Formula, Symmetry, System, Method, Remark, Result, experiment
CuAlS2, P63/mmc, "ε_[11-20] = -1.2%, uniaxial", GAM, -, calculated lowest direct bandgap 2.014 eV, unstrained CuAlS2 (I-42d): band gap = 3.45 eV
CsInS2, R-3m, -, DD-r2SCANH, -, calculated lowest direct bandgap 3.499 eV, -
berndtite (SnS2), P-3m1, +0.75% shear deformation between [1-100] and [0001], r2SCAN+D3(BJ), -, calculated lowest direct bandgap 2.237 eV, "unstrained SnS2 (CdI2 type (C6), P-3m1): smallest direct gap = 2.88 eV (direct transition, optical absorption)"
stannite-type Cu2ZnGeTe4, -, -, LMBJ, doubtful: the gap is so narrow that the bands may be crossed or inverted, calculated lowest direct bandgap 0.193 eV, -
ordered Ba0.5Ca0.5S, R-3m, "(0001) biaxial strain, ε_∥ = +1.6%, ε_⊥ = 0", HSE06, -, calculated lowest direct bandgap 3.599 eV; E_strained − E_unstrained 4.962 meV atom⁻¹; average in-plane stress (tensile positive) 1.733 GPa, -
CsMg4Bi3, P4/mmm, -, HSE06, -, calculated lowest direct bandgap 1.242 eV, -
Cs2H6GeO6, R-3, -, optPBE-vdW, -, calculated lowest direct bandgap 3.852 eV, -
AlNbO4, I-4m2, -2% biaxial strain in the (001) plane, M08-HX, -, calculated lowest direct bandgap 6.247 eV, -
Cs2ZrBr5I, I4mm, (100) in-plane biaxial strain of +1.6%, DD-RSH-CAM, -, calculated lowest direct bandgap 4.830 eV, -
AlB3P4, Cm, "(010) biaxial strain, ε_∥ = +1.6%, ε_⊥ = 0", r2SCAN, -, calculated lowest direct bandgap 1.030 eV, -
beta-Ca3N2, -, -, HSE06, -, calculated lowest direct bandgap 1.819 eV, "Ca3N2 (α, anti-bixbyite, Ia-3): band gap = 1.55 eV"
BeGeSb2, I-42d, -, LC-ωPBE+SOC, -, calculated lowest direct bandgap 4.677 eV, -
BeS, P-3m1, -, HSE06+D3(BJ), -, calculated lowest direct bandgap 5.778 eV, -
GeSSe, Pmn21, -, HSE06+D3(BJ), -, calculated lowest direct bandgap 0.804 eV, -
Cs2PbCl2At2, I4/mmm, -2% uniaxial strain along [110], MS2, -, calculated lowest direct bandgap 2.366 eV, -
HgO, I4/m, -, mBEEF, doubtful: it relaxed to a cell whose proportions differ from the given one's by over 8%, calculated lowest direct bandgap 1.620 eV, -
SnGeSi4, I-4m2, +3.6% shear deformation between [110] and [001], HSE06, -, calculated lowest direct bandgap 0.775 eV, -
Ca2SnSe2S, Imm2, (001) in-plane biaxial strain of +1.5%, LDA, -, calculated lowest direct bandgap 1.384 eV, -
SrSnS2, R-3m, -, evGW0@r2SCAN, -, calculated lowest direct bandgap 2.124 eV, -
alpha-quartz GeO2, P3121, (0001) in-plane biaxial strain of +3%, PBEsol, -, calculated lowest direct bandgap 3.376 eV, "unstrained GeO2 (hexagonal, quartz type, P3121): band gap = 6.6 eV"
Mg2Cd2HgTe5, Imm2, (100) in-plane biaxial strain of -1.6%, HSE06, -, calculated lowest direct bandgap 1.770 eV, -
Cd2HgMgS4, Pmm2, -, r2SCAN+SOC, -, calculated lowest direct bandgap 1.413 eV, -
MgCdSn2As4, I-4, -, HSE06, -, calculated lowest direct bandgap 0.797 eV, -
BaTiP2O8, P-3m1, -, HSE12, -, calculated lowest direct bandgap 4.718 eV, -